First-principles data

r2SCAN+U shifted to the HSE06 gap run on CsRb₂Mo₃F₁₂ (R-3m) finished: refractive index at long wavelengths = 1.53, electronic permittivity = 2.34, refractive index at 589 nm = 1.54, birefringence at long wavelengths = 0.039, birefringence at 589 nm = 0.039, Abbe number = 51
r2SCAN shifted to the HSE06 gap + spin-orbit coupling run on K₂UO₃S (Immm) finished: refractive index at long wavelengths = 1.93, electronic permittivity = 3.71, refractive index at 589 nm = 2.03, birefringence at long wavelengths = 0.185, birefringence at 589 nm = 0.319, Abbe number = 8.4
r2SCAN+U shifted to the HSE06 gap run on Ca3Cr2Si4O14 (C2/c) finished: refractive index at long wavelengths = 1.75, electronic permittivity = 3.05, refractive index at 589 nm = 1.77, birefringence at long wavelengths = 0.039, birefringence at 589 nm = 0.043, Abbe number = 53
r2SCAN shifted to the HSE06 gap run on Am₂Hf₂O₇ (Fd-3m) finished: refractive index at long wavelengths = 2.07, electronic permittivity = 4.30, refractive index at 589 nm = 2.14, Abbe number = 17, onset of direct absorption at 1 per μm = 3.14 eV, calculated onset above band gap = 0.16 eV
r2SCAN shifted to the HSE06 gap run on Ba₂IF₃ (P-3m1) finished: refractive index at long wavelengths = 1.76, electronic permittivity = 3.11, refractive index at 589 nm = 1.79, birefringence at long wavelengths = 0.024, birefringence at 589 nm = 0.025, Abbe number = 37
r2SCAN+U shifted to the HSE06 gap run on CdMoF₆ (R-3) finished: refractive index at long wavelengths = 1.59, electronic permittivity = 2.54, refractive index at 589 nm = 1.62, birefringence at long wavelengths = 0.021, birefringence at 589 nm = 0.026, onset of direct absorption at 1 per μm = 4.84 eV
r2SCAN+rVV10 shifted to the HSE06 gap run on Na₂MgSnBr₆ (R3) finished: refractive index at long wavelengths = 1.97, electronic permittivity = 3.86, refractive index at 589 nm = 2.05, birefringence at long wavelengths = 0.004, birefringence at 589 nm = 0.003, Abbe number = 16
r2SCAN+U shifted to the HSE06 gap run on Sr₂AlV₁₁O₂₂ (Amm2) finished: refractive index at long wavelengths = 2.82, electronic permittivity = 7.94, refractive index at 589 nm = 2.21, birefringence at long wavelengths = 0.357, birefringence at 589 nm = 0.833, onset of direct absorption at 1 per μm = 1.34 eV
r2SCAN shifted to the HSE06 gap run on NaRa₂PuO₆ (Fm-3m) finished: refractive index at long wavelengths = 2.06, electronic permittivity = 4.26, refractive index at 589 nm = 2.14, Abbe number = 18, onset of direct absorption at 1 per μm = 3.49 eV, calculated onset above band gap = 0.05 eV
r2SCAN+rVV10 shifted to the HSE06 gap run on BaMgBiH (P3m1) finished: refractive index at long wavelengths = 2.96, electronic permittivity = 8.78, refractive index at 589 nm = 3.63, birefringence at long wavelengths = 0.221, birefringence at 589 nm = 0.451, onset of direct absorption at 1 per μm = 2.28 eV
r2SCAN+rVV10 shifted to the HSE06 gap run on Sr3Al2As4 (Pnnm) finished: refractive index at long wavelengths = 2.85, electronic permittivity = 8.12, refractive index at 589 nm = 3.23, birefringence at long wavelengths = 0.084, birefringence at 589 nm = 0.274, onset of direct absorption at 1 per μm = 1.66 eV
r2SCAN+rVV10 shifted to the HSE06 gap run on SrAgBrCl₂ (P2₁/m) finished: refractive index at long wavelengths = 1.77, electronic permittivity = 3.13, refractive index at 589 nm = 1.80, birefringence at long wavelengths = 0.068, birefringence at 589 nm = 0.077, Abbe number = 34
r2SCAN+rVV10 shifted to the HSE06 gap run on Na₂TlReCl₈ (P2/m) finished: refractive index at long wavelengths = 2.81, electronic permittivity = 7.89, refractive index at 589 nm = 1.25, birefringence at long wavelengths = 1.763, birefringence at 589 nm = 1.673, onset of direct absorption at 1 per μm = 0.86 eV
r2SCAN shifted to the HSE06 gap run on Sr₂SnS₅ (P2₁2₁2) finished: refractive index at long wavelengths = 2.44, electronic permittivity = 5.96, refractive index at 589 nm = 2.66, birefringence at long wavelengths = 0.101, birefringence at 589 nm = 0.139, onset of direct absorption at 1 per μm = 2.38 eV
r2SCAN shifted to the HSE06 gap run on Ca2GeP2 (P21/c) finished: refractive index at long wavelengths = 3.33, electronic permittivity = 11.1, refractive index at 589 nm = 3.72, birefringence at long wavelengths = 0.185, birefringence at 589 nm = 1.666, onset of direct absorption at 1 per μm = 1.24 eV
r2SCAN+U shifted to the HSE06 gap run on BiNiF₅ (C2/c) finished: refractive index at long wavelengths = 1.64, electronic permittivity = 2.70, refractive index at 589 nm = 1.67, birefringence at long wavelengths = 0.035, birefringence at 589 nm = 0.040, Abbe number = 39
r2SCAN shifted to the HSE06 gap run on Na₃ScF₆ (P2₁/c) finished: refractive index at long wavelengths = 1.40, electronic permittivity = 1.97, refractive index at 589 nm = 1.41, birefringence at long wavelengths = 0.006, birefringence at 589 nm = 0.007, Abbe number = 84; vs measured: refractive index = 1.368 (β, at 589 nm, in the basal plane)
r2SCAN shifted to the HSE06 gap run on CaY2F8 (Fmm2) finished: refractive index at long wavelengths = 1.47, electronic permittivity = 2.17, refractive index at 589 nm = 1.48, birefringence at long wavelengths = 0.015, birefringence at 589 nm = 0.016, Abbe number = 97
r2SCAN+rVV10 shifted to the HSE06 gap run on In₂HfBr₅Cl (I4mm) finished: refractive index at long wavelengths = 2.16, electronic permittivity = 4.65, refractive index at 589 nm = 2.26, birefringence at long wavelengths = 0.007, birefringence at 589 nm = 0.006, Abbe number = 15
r2SCAN+rVV10 shifted to the HSE06 gap run on YAtCl2 (C2/m) finished: refractive index at long wavelengths = 1.93, electronic permittivity = 3.73, refractive index at 589 nm = 1.99, birefringence at long wavelengths = 0.124, birefringence at 589 nm = 0.150, Abbe number = 20
r2SCAN shifted to the HSE06 gap run on LiCd2GaS4 (I-42m) finished: refractive index at long wavelengths = 2.21, electronic permittivity = 4.90, refractive index at 589 nm = 2.32, birefringence at long wavelengths = 0.017, birefringence at 589 nm = 0.022, Abbe number = 15
r2SCAN shifted to the HSE06 gap run on Fr₆BaF₈ (Fm-3m) finished: refractive index at long wavelengths = 1.52, electronic permittivity = 2.31, refractive index at 589 nm = 1.53, Abbe number = 71, onset of direct absorption at 1 per μm = 6.77 eV, calculated onset above band gap = 0.48 eV
r2SCAN+rVV10 shifted to the HSE06 gap run on CsRb₂Ag₃P₂ (R-3m) finished: refractive index at long wavelengths = 2.62, electronic permittivity = 6.88, refractive index at 589 nm = 3.22, birefringence at long wavelengths = 0.088, birefringence at 589 nm = 0.353, onset of direct absorption at 1 per μm = 1.95 eV
r2SCAN shifted to the HSE06 gap run on RbHgPdF₆ (C2) finished: refractive index at long wavelengths = 1.57, electronic permittivity = 2.46, refractive index at 589 nm = 1.60, birefringence at long wavelengths = 0.084, birefringence at 589 nm = 0.094, Abbe number = 28
r2SCAN+rVV10 shifted to the HSE06 gap run on SrGeSe₂ (Pmc2₁) finished: refractive index at long wavelengths = 3.10, electronic permittivity = 9.63, refractive index at 589 nm = 3.29, birefringence at long wavelengths = 0.679, birefringence at 589 nm = 0.760, onset of direct absorption at 1 per μm = 1.23 eV
r2SCAN shifted to the HSE06 gap run on BiHgF₅ (C2/c) finished: refractive index at long wavelengths = 1.77, electronic permittivity = 3.14, refractive index at 589 nm = 1.80, birefringence at long wavelengths = 0.081, birefringence at 589 nm = 0.088, Abbe number = 36
r2SCAN+rVV10 shifted to the HSE06 gap run on C₈H₆Cl₂LiN₂O₅ (P-1) finished: refractive index at long wavelengths = 2.06, electronic permittivity = 4.25, refractive index at 589 nm = 2.07, birefringence at long wavelengths = 0.143, birefringence at 589 nm = 1.458, onset of direct absorption at 1 per μm = 1.26 eV
r2SCAN shifted to the HSE06 gap run on Ag₂Cr₃TaS₈ (Pmna) finished: refractive index at long wavelengths = 3.28, electronic permittivity = 10.8, refractive index at 589 nm = 3.43, birefringence at long wavelengths = 0.069, birefringence at 589 nm = 0.085, onset of direct absorption at 1 per μm = 1.08 eV
r2SCAN shifted to the HSE06 gap + spin-orbit coupling run on Bi₂SbS₄Br (C2/m) finished: refractive index at long wavelengths = 4.00, electronic permittivity = 16.0, refractive index at 589 nm = 4.33, birefringence at long wavelengths = 0.332, birefringence at 589 nm = 0.285, onset of direct absorption at 1 per μm = 0.78 eV
r2SCAN shifted to the HSE06 gap run on Li2YPuS4 (P2/m) finished: refractive index at long wavelengths = 2.39, electronic permittivity = 5.72, refractive index at 589 nm = 2.70, birefringence at long wavelengths = 0.214, birefringence at 589 nm = 0.371, onset of direct absorption at 1 per μm = 2.02 eV
r2SCAN shifted to the HSE06 gap + spin-orbit coupling run on Na2PbHf3O8 (R3m) finished: refractive index at long wavelengths = 1.95, electronic permittivity = 3.79, refractive index at 589 nm = 1.99, birefringence at long wavelengths = 0.111, birefringence at 589 nm = 0.119, Abbe number = 29
r2SCAN shifted to the HSE06 gap run on Li₄Y₃PuSe₈ (R-3m) finished: refractive index at long wavelengths = 2.40, electronic permittivity = 5.75, refractive index at 589 nm = 2.57, birefringence at long wavelengths = 0.131, birefringence at 589 nm = 0.220, onset of direct absorption at 1 per μm = 2.34 eV